DFT results

CoNi3Ag2 in P2/m by DFT-PBEsol → lowest zone-center optical phonon frequency (negative if imaginary) 75.48 cm⁻¹
Mg3NSb in Pm-3m, #221, external pressure of 2 GPa by DFT (r2SCAN) → lowest zone-center optical phonon frequency (negative if imaginary) 163.4 cm⁻¹, lattice thermal conductivity at 300 K, averaged over x, y and z 10.15 W/m·K, mean κ_lat of the monoisotopic crystal at T = 300 K 10.47 W/m·K
F in Fmmm, #69, external pressure of 1 GPa by DFT (LDA) → lowest zone-center optical phonon frequency (negative if imaginary) -67.69 cm⁻¹
Ti4CoSi in I422, #97 by DFT-PBEsol → lowest zone-center optical phonon frequency (negative if imaginary) -44.07 cm⁻¹
AgGaTe2 in I-42d, #122, under uniaxial strain of -1.5% in the [110] direction by DFT (r2SCAN) → lowest zone-center optical phonon frequency (negative if imaginary) 30.02 cm⁻¹
CdTi4SnC2 in P-6m2, #187 by PET-OMat-S (machine-learned potential) → lowest zone-center optical phonon frequency (negative if imaginary) 60.16 cm⁻¹
Hf2ZrSe6 in R-3, #148 by r²SCAN+D3(BJ) → lowest zone-center optical phonon frequency (negative if imaginary) 57.15 cm⁻¹
SnSiO3 in R-3, #148 by PET-OMat-S (machine-learned potential) → lowest zone-center optical phonon frequency (negative if imaginary) 105.0 cm⁻¹, lattice thermal conductivity at 300 K, averaged over x, y and z 8.599 W/m·K, κ_L perpendicular to c at 300 K 12.57 W/m·K, phonon thermal conductivity along the c-axis at 300 K 0.660 W/m·K, mean κ_lat of the monoisotopic crystal at T = 300 K 8.806 W/m·K
zinc-blende GaAs in F-43m, #216, +2.25% shear, axes [001] and [110] by DFT-PBEsol → lowest zone-center optical phonon frequency (negative if imaginary) 259.2 cm⁻¹
B2CSe in I-42d, #122 by DFT-PBEsol → lowest zone-center optical phonon frequency (negative if imaginary) 239.2 cm⁻¹
PdAgO2 in Pmmm, #47, +2% biaxial strain parallel to (001), zero out-of-plane strain by hybrid DFT (HSE06) → lowest zone-center optical phonon frequency (negative if imaginary) 122.5 cm⁻¹
ordered CaSe0.8Te0.2 in Immm, #71 by DFT (r2SCAN) → lowest zone-center optical phonon frequency (negative if imaginary) 69.99 cm⁻¹, average high-frequency dielectric constant 5.267, zero-frequency electronic refractive index (directional average) 2.295
monoclinic WO3 in P2_1/c, #14, external pressure of 5 GPa by DFT (r2SCAN) → lowest zone-center optical phonon frequency (negative if imaginary) 49.16 cm⁻¹
WIn2PO8 in Cmmm, #65 by DFT-PBEsol → lowest zone-center optical phonon frequency (negative if imaginary) 83.76 cm⁻¹
Hf3CO2 in Immm, #71, biaxially strained by -1% in the (001) plane by DFT (r2SCAN) → lowest zone-center optical phonon frequency (negative if imaginary) 97.91 cm⁻¹
Fe2CoPt2Ni in P4mm, #99 by DFT-PBEsol → lowest zone-center optical phonon frequency (negative if imaginary) 68.33 cm⁻¹
NaLiS in F-43m, #216 by PET-OMAD-S (machine-learned potential) → lowest zone-center optical phonon frequency (negative if imaginary) 240.5 cm⁻¹
RuRh2Al4 in Cmmm, #65 by PET-OMat-S (machine-learned potential) → lowest zone-center optical phonon frequency (negative if imaginary) 86.75 cm⁻¹
SnTe2 in P6_3/mmc, #194 by r²SCAN+rVV10 (remark: doubtful) → lowest zone-center optical phonon frequency (negative if imaginary) -29.81 cm⁻¹
KNa2ZnH5 in Immm, #71 by r²SCAN+D3(BJ)-ATM → lowest zone-center optical phonon frequency (negative if imaginary) 87.82 cm⁻¹, average high-frequency dielectric constant 3.824, zero-frequency electronic refractive index (directional average) 1.955
1T-NbSe2 in P-3m1, #164, under uniaxial strain of +0.75% in the [1-100] direction by vdW-DF-cx → lowest zone-center optical phonon frequency (negative if imaginary) 144.9 cm⁻¹
orthorhombic LiMgN by DFT-PBEsol → lowest zone-center optical phonon frequency (negative if imaginary) 164.5 cm⁻¹, lattice thermal conductivity at 300 K, averaged over x, y and z 9.020 W/m·K, mean κ_lat of the monoisotopic crystal at T = 300 K 9.152 W/m·K
VCuSe2 in P6_3mc, #186 by DFT-PBEsol → lowest zone-center optical phonon frequency (negative if imaginary) 45.93 cm⁻¹
Al3B4N7 in R3m, #160, external pressure of 10 GPa by DFT (r2SCAN) → lowest zone-center optical phonon frequency (negative if imaginary) 115.2 cm⁻¹, lattice thermal conductivity at 300 K, averaged over x, y and z 71.89 W/m·K, κ_L perpendicular to c at 300 K 77.59 W/m·K, phonon thermal conductivity along the c-axis at 300 K 60.48 W/m·K, mean κ_lat of the monoisotopic crystal at T = 300 K 74.31 W/m·K